First-principles data

Compound  Case  Functional  Remark  Result
bare tungsten(110)  reaction HfCp(NMe2)3 → C11H22HfN3* + H* (by C-H scission; HfCp(NMe2)3 = (cyclopentadienyl)tris(dimethylamido)hafnium) at a full inhibitor layer of benzenethiol (bound by PhSH → C6H5* + S* + ½ H2; 2.0 per nm²), less one molecule per cell,, 1.48 nm² cell  rev-vdW-DF2//r2SCAN+rVV10  not checked against measurements  transition-state energy (relative to the separated reactants) -0.78 eV; activation barrier (from the adsorbed state) 0.65 eV; shift of the transition-state energy by the inhibitor (inhibited less uninhibited surface, each at its best site) 1.89 eV; reaction energy (from the separated reactants to the adsorbed products) -1.57 eV
an extra Ru atom in amorphous Si4O5N2  charge +2, Fermi level at mid-gap, mean over cells' lowest sites  PBEsol on r2SCAN geometries  not checked against measurements; a learned potential made the glass; this method may prefer other sites  solution energy (against bulk Ru) 6.06 eV; solution energy (against a free Ru atom) -1.71 eV
C/Ru(10-15) adlayer system with atomic C  1.35 nm² cell  optB88-vdW//rev-vdW-DF2  -  mean formation energy per adsorbate (0.7 per nm², against CH4(g) and H2(g)) 1.15 eV; mean formation energy per adsorbate (3.0 per nm², against CH4(g) and H2(g)) 1.21 eV
amorphous indium zinc oxide with an atomic In:Zn ratio of 5:1  In atom (bonded to 5 O at 2.03 to 2.29 Å), defect-free, quenched sample 2  HSE06 on r2SCAN geometries  such values missed their lab check, which had only other elements; a learned potential made the glass  quadrupole coupling C_Q of ¹¹⁵In 303 MHz
one Zr atom on a suspended graphene membrane with a four-atom pore made by removing one C and the three atoms bonded to it  -  r2SCAN+rVV10  not checked against measurements; leaving the opening costs more  barrier to pass through the sheet from where it lands 0.19 eV
one Li atom on free-standing graphene with a single C vacancy  -  r2SCAN+rVV10  this method missed its lab check  binding energy (at its deepest site, against the free atom, positive if bound) 2.74 eV; energy relative to the free atom (at the transition state for passing through) 0.03 eV; energy relative to bulk Li (at its deepest site) -1.12 eV; energy relative to bulk Li (at the transition state for passing through) 1.65 eV; energy relative to an adatom on the pristine sheet (at its deepest site) -1.36 eV; energy relative to an adatom on the pristine sheet (at the transition state for passing through) 1.42 eV
N on O's site in amorphous InGaZnO4 (cooled at 3 K/ps)  at an O site originally bonded to Ga at 1.85 Å, Zn at 1.97 Å, Zn at 2.14 Å, In at 2.21 Å, Fermi level at the conduction band minimum, against ½N2 and ½O2  DD-PBE0  a learned potential made the glass; not checked against measurements, and a related check on crystals missed; a single hole may be bound too weakly; one site in one model  formation energy (charge 0) 4.71 eV
slab model of the monoclinic ZrO2 (111) surface (P21/c, free-standing, 5 cation layers)  with 1 × (3 O replaced by 2 N) on each face per 49 Å² cell  one-shot HSE06 on r2SCAN+rVV10 orbitals and geometries  not checked against measurements  surface energy (mean of both faces, relative to the crystal and free NH3 and H2O at 0 K) 2.8 J/m²; energy relative to the bulk monoclinic (P21/c) phase and free NH3 and H2O at 0 K 851.6 meV per cation; energy change from the bare film (per 3 O replaced by 2 N, taking up NH3 and giving off H2O, negative if favorable) 4.685 eV; change in ionisation energy from the bare film (from the bulk band edge, mean of both faces) -0.61 eV